Computed values

Calculations on CsKSn₂O₃ (R3̄m) with DFT-PBE yield a volume of 25.0 Å³/atom.
With DFT-r2SCAN, we obtain for NaPdPtZn₃ (P6/mmm) a volume of 17.1 Å³/atom.
Calculations on LiSiB (P6₃mc) with DFT-r2SCAN yield a volume of 10.3 Å³/atom.
Calculations on CaPd₃S₄ (Pm3̄n) with DFT-r2SCAN yield a volume of 18.5 Å³/atom.
With DFT-r2SCAN, we obtain for ScNi₂H₆ (P6/mmm) a volume of 6.8 Å³/atom.
With DFT-r2SCAN, we obtain for ScOsC2 (Cmcm) a volume of 11.9 Å³/atom.
With r2SCAN+rVV10, we obtain for GeReF₈ (P4/mmm) a volume of 11.7 Å³/atom.
Calculations on ordered Hg₀.₈Cd₀.₂O (C2) with r2SCAN+rVV10 yield a volume of 15.8 Å³/atom.